Computed values

HISS gives a Sb_2O≡Ga• centre near the interface of Al2O3 on Ga-terminated GaSb(001) (0.2 Å into the GaSb from interface 1, the upper cation-terminated (001) face of GaSb against Al2O3, total charge 0, reaction: Ga• + H2 → Ga-H + H) (remark: one path at one site in one model; the released atom ends up bonded, not free; the products have a lower arrangement; not checked against measurements) an activation energy for the reverse reaction, Ea,r of 1.21 eV and an energy of the final state relative to the initial state of 0.29 eV.

HISS predicts that an N DB with two Si back bonds near the Si3N4/GaN interfaces on the polar faces (1.8 Å into the amorphous Si3N4 from interface 2, the N face, (000-1), of GaN against Si3N4, total charge 0, reaction: among the atoms of N• + H2, a step that breaks N-H and N-H and forms N-H) (remark: one path at one site in one model; a more direct path may be much lower; an end point may not be fully relaxed; more than one step, with one saddle converged; the products have a lower arrangement; not checked against measurements) has an activation energy for the reverse reaction, Ea,r of 0.18 eV.

DFT-r2SCAN gives V_O defect in the interface region of a-SiO2 on a-InGaZnO4, interface model 2 (5.4 Å into the amorphous SiO2 from interface 1, total charge +1, reaction: Si-H-Si → Si-Si + H on a nearby anion) (remark: one path at one site in one model; the products have a lower arrangement; not checked against measurements) an activation energy for the reverse reaction, Ea,r of 1.64 eV and an energy of the final state relative to the initial state of 0.55 eV.

DFT-r2SCAN gives oxygen vacancy near the a-Al2O3/a-SiO2 interface (1.2 Å into the amorphous Al2O3 from interface 1, total charge +2, reaction: H in the O vacancy + H on a nearby anion → the vacancy + H2) (remark: one path at one site in one model; an end point may not be fully relaxed; more than one step, with one saddle converged; not checked against measurements) an activation energy for the reverse reaction, Ea,r of 0.52 eV.

RPBE//r2SCAN+rVV10 predicts that the reaction GeH3* + H* → GeH2* + H2(g) (elimination from an adsorbed fragment; the group's H leaves with the other site's H) at two bonded surface atoms (Si-GeH3 and Si-H) on Si(110) with H termination away from the reaction site (1.25 nm² cell) (remark: not checked against measurements; may be too high, as the path was followed without spin; the path's product lies well above the lowest) has a reverse reaction barrier relative to the adsorbed product state of 0.16 eV.

r2SCAN+rVV10 gives the etch step *SnF + HCl(g) → *SnF-Cl + H (on 1 F) (HCl splitting its H-Cl bond) on fluorinated rutile SnO2(110), with 4.7 terminal F and 4.7 bridging F per nm² (1.29 nm² cell) (remark: not checked against measurements; other bonds change too; sensitive to the slab's thickness; the product isn't quite the equation's) a backward reaction barrier of 0.49 eV.

RPBE//r2SCAN+rVV10 gives the reaction O-Hf(NEtMe)3* + MeNH2 → O-Hf(NHMe)(NEtMe)2* + HNEtMe (co-reactant's ligand exchange; following O-H* + Hf(NEtMe)4 → O-Hf(NEtMe)3* + HNEtMe; the grafted Hf is bonded to one O and one OH of the surface) on α-cristobalite SiO2(101) surface with a single-silanol density of 4.9 nm⁻² (1.63 nm² cell) (remark: r2SCAN+rVV10 missed its lab check on barriers; a barrierless path may exist; a lower path may exist; other bonds change too) a reverse reaction barrier relative to the adsorbed product state of 0.95 eV.

HSE06+D3(BJ) gives an S vacancy near the interface of a-Al2O3 on ML MoS2 (1.5 Å into the monolayer MoS2 from interface 1, total charge +1, reaction: H in the S vacancy → the vacancy + H on a nearby anion) (remark: one path at one site in one model; an end point may not be fully relaxed; the path dips below its end; not checked against measurements) an activation energy for the reverse reaction, Ea,r of 2.56 eV and an energy of the final state relative to the initial state of -0.76 eV.

ωB97M-V//r2SCAN+rVV10 with a CCSD(T) cluster correction predicts that the etch step (*N)2(*NH)Si(NH2) + HBr(g) → (*N)2(*NH)SiBr + NH3(g) (HBr replacing NH2) on β-Si3N4(0001) with 6.0 NH2 and 6.0 NH per nm² (1.50 nm² cell) (remark: r2SCAN+rVV10 missed its lab check on barriers; a higher saddle may lie on the way; the saddle covers only a later part of the step; the saddle covers only part of the step) has an activation energy of the reverse reaction, measured from the adsorbed products of 1.61 eV.

r2SCAN+rVV10 gives an unsaturated bond on Ge coordinated by three O atoms close to where nitrided GeO2 meets the Ge(001) surface (5.1 Å into the amorphous GeO2 from interface 1, total charge 0, reaction: Ge• + H2 → Ge-H + H) (remark: one path at one site in one model; the end was held apart, and is no minimum; a doubtful saddle; no saddle lies above both ends; not checked against measurements) an activation energy for the reverse reaction, Ea,r of 0.00 eV.

RPBE//r2SCAN+rVV10 gives the ligand transfer O* + NbCl5 → O-NbCl4* + Cl*, which hands Cl to a top In atom (originally bonded to 5 O) on clean In2O3(111) surface of the bixbyite phase (1.78 nm² cell) (remark: not checked against measurements; a higher saddle may lie on the way; other bonds change too) a backward reaction barrier of 1.68 eV.

DFT-HSE06 gives a regular O atom near the interface of amorphous HfO2 on amorphous In3GaZn2O8 (5.5 Å into the amorphous HfO2 from interface 1, total charge +1, reaction: O-H → H on another O, sought towards the channel's middle) (remark: one path at one site in one model; the products have a lower arrangement; not checked against measurements) an activation energy for the reverse reaction, Ea,r of 0.19 eV and an energy of the final state relative to the initial state of 0.13 eV.

RPBE//r2SCAN+rVV10 gives the etch step NF3(g) → F (on 1 Ti) + NF2 (on 1 Ti), where the NF2 is held only through its F, with no bond from its N to the surface (NF3 breaking its N-F bond) on (001)-oriented tetragonal SrTiO3 with a clean TiO2-terminated surface (1.21 nm² cell) (remark: not checked against measurements; a far lower form of the product probably exists; its electronic state is in doubt) a backward reaction barrier of 1.13 eV.

RPBE predicts that host Hf-O bond close to the interface of an amorphous HfO2 film on amorphous InGa3Zn2O8 (3.0 Å into the amorphous HfO2 from interface 1, total charge 0, reaction: Hf-O + H2 → Hf-H + H-O) (remark: one path at one site in one model; the products have a lower arrangement; not checked against measurements) has an activation energy for the reverse reaction, Ea,r of 0.27 eV.

DFT-r2SCAN gives a dangling bond on an N atom bonded to two Si, near the Si2N2O–Si(001) interface (0.9 Å into the amorphous Si2N2O from interface 1, total charge +1, reaction: among the atoms of N-H + H on an anion, a step that breaks Si-H, Si-Si, Si-H and N-H and forms Si-Si, Si-N and H-H) (remark: one path at one site in one model; a more direct path may be much lower; an end point may not be fully relaxed; more than one step, with one saddle converged; not checked against measurements) an activation energy for the reverse reaction, Ea,r of 0.88 eV.

DFT-HSE06 predicts that an interfacial Si dangling bond with two Si and one O neighbours at SiO2 on Si0.75Ge0.25(001) coherently strained to Si (0.7 Å into the Si0.75Ge0.25 from interface 2, total charge 0, reaction: Si-H + H′2 → Si-H′ + HH′) (remark: one path at one site in one model; the products have a lower arrangement; this method missed its lab check) has an activation energy for the reverse reaction, Ea,r of 1.41 eV and an energy of the final state relative to the initial state of 0.04 eV.

r2SCAN+rVV10 gives the etch step *IrO + *O → IrO2(g) (the Ir is an adatom, and takes O from the terrace) on Ir(111) with a terrace O density of 8.8 per nm² (1.02 nm² cell) (remark: not checked against measurements; a higher saddle may lie on the way; a structure isn't fully relaxed) an activation energy of the reverse reaction, measured from the adsorbed products of 1.31 eV.

RPBE//r2SCAN+rVV10 predicts that the etch step *RuO3 + *F → RuO3F(g) (the Ru is an adatom, and takes F from the terrace) on Ru(0001) with a terrace F density of 1.0 per nm² (1.01 nm² cell) (remark: not checked against measurements; a structure isn't fully relaxed; its electronic state is in doubt; other bonds change too) has an activation energy of the reverse reaction, measured from the adsorbed products of 0.17 eV.

r2SCAN+rVV10 predicts that the etch step CCl4(g) → CCl3 (on 2 Re) + Cl (on 3 Re), where the CCl3 is held only through its Cl, with no bond from its C to the surface (CCl4 breaking its C-Cl bond) on uncovered Re(0001) surface (1.05 nm² cell) (remark: not checked against measurements; a far lower form of the product probably exists) has a backward reaction barrier of 0.97 eV.

HISS predicts that O vacancy close to the GaN(0001)/Al2SiO5 interface (0.8 Å into the amorphous Al2SiO5 from interface 1, the Ga face, (0001), of GaN against Al2SiO5, total charge +1, reaction: H in the O vacancy → the vacancy + H on a nearby anion) (remark: one path at one site in one model; the products have a lower arrangement; not checked against measurements) has an activation energy for the reverse reaction, Ea,r of 1.35 eV and an energy of the final state relative to the initial state of 1.61 eV.

HISS predicts that a Si DB backed by three N atoms near the interface of Si3N4 with the polar faces of Al0.25Ga0.75N (1.0 Å into the amorphous Si3N4 from interface 2, the N face, (000-1), of Al0.25Ga0.75N against Si3N4, total charge +1, reaction: Si-H + H on an anion → bare Si + H2) (remark: one path at one site in one model; the bonds that change differ from those named; the end is hardly a minimum; not checked against measurements) has an activation energy for the reverse reaction, Ea,r of 0.04 eV and an energy of the final state relative to the initial state of 1.95 eV.

DFT-HSE06 gives a vacant oxygen site near the boundary between (11-20)-oriented ZnO and its amorphous Al2O3 overlayer (0.5 Å into the amorphous Al2O3 from interface 1, total charge +2, reaction: H in the O vacancy + H on a nearby anion → the vacancy + H2) (remark: one path at one site in one model; the products have a lower arrangement; not checked against measurements) an activation energy for the reverse reaction, Ea,r of 0.29 eV and an energy of the final state relative to the initial state of 0.51 eV.

r2SCAN+rVV10 gives the reaction SiH3(g) + Cl* → SiH3Cl(g) (abstraction by a radical) at a surface Ge atom on Cl-terminated Ge(111) (1.25 nm² cell) (remark: this method missed its lab check on barriers; its electronic state is in doubt) a reverse reaction barrier relative to the adsorbed product state of 1.31 eV and an overall kinetic barrier for reaction and desorption (largest cumulative climb between any state and a later one) of 0.31 eV.

DFT-r2SCAN gives a Si dangling bond (backed by three C) near the interface of SiO2 on the polar faces of 4H-SiC (0.8 Å into the 4H-SiC from interface 1, the Si face, (0001), of 4H-SiC against SiO2, total charge 0, reaction: Si-H → bare Si + H in a nearby bond) (remark: one path at one site in one model; the bonds that change differ from those named; a lower spin state wasn't relaxed; the same calculation in HSE06 missed its lab check) an activation energy for the reverse reaction, Ea,r of 1.88 eV.

HSE06-D3(BJ)//r2SCAN+rVV10 gives the etch step COF2(g) → COF (on 1 O and 1 Zn) + F (on 2 Zn) (COF2 breaking its C-F bond) on wurtzite-phase ZnO (10-10) surface without adsorbates (1.34 nm² cell) (remark: not checked against measurements; the path starts from an adduct; the saddle covers only a later part of the step; the saddle covers only part of the step) a ΔE‡_rev of 1.10 eV.

ωB97M-V//r2SCAN+rVV10 gives the etch step *AlF2 + HCl(g) → *AlF2-Cl + H (on 1 N) (HCl splitting its H-Cl bond) on AlN(0001), with three F for every four top Al atoms (1.00 nm² cell) (remark: not checked against measurements; a higher saddle may lie on the way; a lower path may exist; other bonds change too; the polar slab has an unscreened field; the product isn't quite the equation's; the saddle covers only a later part of the step; the saddle covers only part of the step) a backward reaction barrier of 1.00 eV.

r2SCAN+rVV10 gives oxygen vacancy near the a-Al2O3/a-In3GaZn2O8 interface (1.4 Å into the amorphous Al2O3 from interface 2, total charge 0, reaction: the O vacancy + H2 → 2 H on its cations) (remark: one path at one site in one model; not checked against measurements) an activation energy for the reverse reaction, Ea,r of 2.26 eV.

DFT-r2SCAN predicts that oxygen vacancy near the a-HfO2/a-InGaZnO4 interface (0.1 Å into the amorphous InGaZnO4 from interface 2, total charge +1, reaction: H in the O vacancy → the vacancy + H on a nearby anion) (remark: one path at one site in one model; an end point may not be fully relaxed; the products have a lower arrangement; not checked against measurements) has an activation energy for the reverse reaction, Ea,r of 0.27 eV and an energy of the final state relative to the initial state of 1.00 eV.

DFT-HSE06 gives oxygen vacancy near the a-La2O3/a-SiO2 interface (0.5 Å into the amorphous La2O3 from interface 1, total charge +2, reaction: H in the O vacancy + H on a nearby anion → the vacancy + H2) (remark: one path at one site in one model; the end is hardly a minimum; more than one step, with one saddle converged; not checked against measurements) an activation energy for the reverse reaction, Ea,r of 0.01 eV.

RPBE//r2SCAN+rVV10 predicts that the reaction MoF6 → MoF5* + F* (dissociative adsorption) on bare monoclinic HfO2(-111) (1.31 nm² cell) (remark: r2SCAN+rVV10 missed its lab check on barriers; a further reaction gives a lower product; a higher saddle may lie on the way; a lower path may exist; the saddle covers only a later part of the step) has a backward reaction barrier of -0.09 eV.

DFT-r2SCAN gives a near-interface As dangling bond with two As-Ga back bonds in Al2O3/As-terminated GaAs(001) (0.7 Å into the GaAs from interface 1, the upper As-terminated (001) face of GaAs against Al2O3, total charge +1, reaction: As-H + H in a bond of the channel → bare As + H2) (remark: one path at one site in one model; the bonds that change differ from those named; an end point may not be fully relaxed; a higher saddle may be missing; more than one step, with one saddle converged; not checked against measurements) an activation energy for the reverse reaction, Ea,r of 1.47 eV.

DFT-r2SCAN predicts that an O vacancy near the amorphous SiO2/β-Ga2O3(010) interface (0.8 Å into the β-Ga2O3 from interface 1, total charge +1, reaction: H in the O vacancy → the vacancy + H on a nearby anion) (remark: one path at one site in one model; an end point may not be fully relaxed; the products have a lower arrangement; not checked against measurements) has an activation energy for the reverse reaction, Ea,r of 0.92 eV and an energy of the final state relative to the initial state of 0.82 eV.